First-principles data

With PBEsol (partly with r2SCAN force constants) + T-matrix and Boltzmann transport, we obtain for a Re-on-In substitution in GaInO4Zn (space group R3m, No. 160) (ordered model, charge +1, 3 unpaired electrons, no free-carrier scattering, averaged over directions) (remark: the same calculation in r2SCAN missed its lab check on dopants that give free carriers; the defect's scattering is probably a little low; leaves out scattering by the defect's spin or reorientation; the real, disordered material conducts heat much less well) a threshold defect concentration (lowering the lattice thermal conductivity at 300 K by 10%) of 1.6e+20 cm⁻³.
With r2SCAN with half a core hole, we obtain for an O atom (neighbours Ga at 1.82 Å (which has 4 O), Ga at 1.88 Å (4 O), Zn at 2.03 Å (5 O); 3.13 Å from the defect) at an O vacancy (charge 0; the missing O was bonded to 2 Ga and 1 Zn; nearest metals Ga at 1.6 Å, Ga at 1.9 Å, Zn at 2.6 Å, Ga at 3.0 Å and Ga at 3.1 Å) in amorphous In-Ga-Zn oxide (In:Ga:Zn = 1:2:1) (1 eV broadening, energy scale calibrated to ZnO's measured peak) (remark: not checked against measurements; a learned potential made the glass) a peak cross-section of the O K-edge absorption (1st of 2 peaks) of 0.95 Mb and a peak cross-section of the O K-edge absorption (2nd of 2 peaks) of 1.05 Mb.
With optB86b-vdW on r2SCAN geometries, we obtain for vacancy-mediated migration of Zr in AlNi (space group Pm-3m, No. 221) (starting from Zr on Ni's site and a vacancy of Ni, whose lowest pair has Zr moved to Al's site) (remark: not checked against measurements; the host rearranges differently round the pair and the lone vacancy) a solute-vacancy binding energy (positive if they attract) of 0.25 eV.
With DFT-HSE06, we obtain for migration of the Zn_Be–V_Be pair in bromellite (BeO) (path: the lowest for long-range travel within one plane, charge -2) (remark: not checked against measurements) a migration barrier of 1.72 eV.
Calculations on the complex formed by a Nb-on-Hf substitution and a Sn-on-Hf substitution in monoclinic HfO2 (space group P21/c, No. 14) (charge 0, spin 1/2, about C1 symmetry) with r2SCAN on HSE06 geometries yield a net spin on all the Hf atoms of 0.04 electrons, a net spin on all the Nb atoms of 0.72 electrons, a net spin on all the O atoms of 0.20 electrons and a net spin on all the Sn atoms of 0.03 electrons.
Calculations on H loss from SiHCl3* to form SiCl3* and H* on the Si-terminated (112) facet of tetragonal-phase MoSi2 already carrying 16.9 Si adatoms per nm² (1.24 nm² cell) with r2SCAN+rVV10//rev-vdW-DF2 (remark: the same calculation in rev-vdW-DF2 missed its lab check on clean surfaces' barriers; the surface itself rearranges; the layer rearranges into a lower form than its reference; the layer has a lower arrangement that the search missed; counts from the reactant's rearranged layer) yield an activation barrier from the adsorbed reactant of 0.51 eV.
With r2SCAN+rVV10 on rev-vdW-DF2 geometries, we obtain for an ordered monolayer of the phosphonic acid C10H6F17O3P (R-PO(OH)2 → RPO3H* + ½ H2, R = 1H,1H,2H,2H-perfluorodecyl) on bare (110) surface of RuAl (2.28 molecules per nm², 2 per cell) (remark: not checked against measurements; r2SCAN+rVV10's magnetism here may be an artefact) a reaction energy per molecule (from the uncoated surface and the gas, negative if favourable) of -2.59 eV and a work function of the uncoated surface of 4.82 eV.
With G0W0@ωB97X-D3(BJ)//ωB97X-D3(BJ), we obtain for gaseous Cr(CO)5(N2) (name: pentacarbonyl(dinitrogen)chromium) (remark: not checked against measurements) a binding energy of occupied level 13 (counted from the highest, with levels of like energy grouped) of 19.3 eV, a binding energy of occupied level 14 (counted from the highest, with levels of like energy grouped) of 20.3 eV, a binding energy of occupied level 15 (counted from the highest, with levels of like energy grouped) of 34.7 eV and a binding energy of occupied level 16 (counted from the highest, with levels of like energy grouped) of 35.0 eV.
Calculations on a Zn atom (bonded to 4 O; 2.71 Å from the defect) (the higher in coupling of 2 such) at an O vacancy (charge +2; the missing O was bonded to 1 Ga and 2 Zn; nearest metals Ga at 2.4 Å, Zn at 2.7 Å, Zn at 2.7 Å, Zn at 2.7 Å and Zn at 2.8 Å) in a-GaZnO (Ga:Zn = 1:5) with HSE06 on r2SCAN geometries (remark: such values missed their lab check; a learned potential made the glass) yield a quadrupole coupling C_Q of ⁶⁷Zn of 26.2 MHz.
Calculations on the etch step (*NH)SiF2(CH3) + HF(g) + H2O(g) → *NH2 + H2O(g) + SiF3(CH3)(g) (HF breaking the last Si-N back bond, with H2O as the proton's relay) on hydroxylated α-cristobalite SiO2(101) (4.9 OH/nm², single silanols) (1.63 nm² cell) with HSE06-D3(BJ)//r2SCAN+rVV10 (remark: not checked against measurements) yield a co-adsorption energy of both molecules before reaction (negative if bound) of -1.33 eV, a reaction energy (from the separated reactants to the separated products) of -0.43 eV, a reaction energy (from the separated reactants to the separated products, at the best site found) of -0.54 eV, a reaction energy (from the separated reactants to the adsorbed products, before desorption) of -1.25 eV and a desorption energy of both gaseous products of 0.83 eV.
Calculations on the reaction OH* → O* + H* (ligand's decomposition on a metal; following H2O → OH* + H) on bare Co(0001) (0.84 nm² cell) with transition-state theory on rev-vdW-DF2//r2SCAN+rVV10 (remark: not checked against measurements) yield a log10 of the rate constant of crossing the barrier in s⁻¹ (100 °C) of 1.6, a log10 of the rate constant of crossing the barrier in s⁻¹ (200 °C) of 4.0, a log10 of the rate constant of crossing the barrier in s⁻¹ (300 °C) of 5.6 and a log10 of the rate constant of crossing the barrier in s⁻¹ (400 °C) of 6.7.
Calculations on an In atom (bonded to 6 O; 3.94 Å from the defect) at interstitial H (charge -1; as H on metal; nearest metals Zn at 1.8 Å, Ga at 1.8 Å, Zn at 2.2 Å, Zn at 2.5 Å and Zn at 2.7 Å) in amorphous 1:1:4 indium-gallium-zinc oxide with DFT-r2SCAN (remark: not checked against measurements; a learned potential made the glass; usually not the lowest form at this charge; without the cell's charged background, about 0.2 eV higher per unit of positive charge; with the core hole its sign may differ) yield an initial-state In 1s binding-energy shift (relative to its element's mean in the defect-free film) of 0.22 eV and an initial-state In 1s binding-energy shift (relative to the same atom without the defect) of -0.01 eV.
Calculations on the complex formed by an In-on-Y substitution and an Y monovacancy in cubic O3Y2 (space group Ia-3, No. 206) (in the lowest form on its migration path) with DFT-PBEsol (remark: a rival form or path lies close; not checked against measurements) yield a lowest principal value of the elastic dipole (positive if it expands the crystal) (charge -3, Fermi level at the valence band top) of 5.0 eV, a middle principal value of the elastic dipole (positive if it expands the crystal) (charge -3, Fermi level at the valence band top) of 6.7 eV and a highest principal value of the elastic dipole (positive if it expands the crystal) (charge -3, Fermi level at the valence band top) of 15.5 eV.
With r2SCAN with a full core hole, we obtain for an O atom (neighbours Ga at 1.85 Å (which has 4 O), Zn at 1.86 Å (4 O), In at 2.06 Å (5 O); 2.32 Å from the defect) at an O vacancy (charge +2; the missing O was bonded to 1 In, 2 Ga and 1 Zn; nearest metals In at 2.3 Å, Zn at 2.4 Å, Ga at 2.6 Å, Ga at 2.7 Å and Ga at 3.1 Å) in amorphous 3:2:1 indium-gallium-zinc oxide (1 eV broadening, energy scale calibrated to ZnO's measured peak) (remark: not checked against measurements; a learned potential made the glass) a peak cross-section of the O K-edge absorption (1st of 2 peaks) of 1.01 Mb and a peak cross-section of the O K-edge absorption (2nd of 2 peaks) of 0.40 Mb.
Calculations on gaseous (SiCl3)2O (name: hexachlorodisiloxane) with binary-encounter-Bethe (BEB) theory on G0W0 levels//ωB97X-D3(BJ) (remark: not checked against measurements) yield a total electron-impact ionization cross section at 15 eV of 2.35 Å², a total electron-impact ionization cross section at 20 eV of 8.47 Å², a total electron-impact ionization cross section at 30 eV of 17.1 Å², a total electron-impact ionization cross section at 50 eV of 24.1 Å², a total electron-impact ionization cross section at 70 eV of 25.5 Å² and a total electron-impact ionization cross section at 100 eV of 24.6 Å².
With DFT-HSE06, we obtain for vacant O site near the boundary between non-crystalline Al2O3 and non-crystalline SiO2 (3.2 Å into the amorphous Al2O3 from interface 2, at a site bonded to 3 Al) (remark: one site in one model; this method missed its lab check) an isotropic Al-27 hyperfine coupling of the atom with the most spin (charge state +1) of 1047.3 MHz.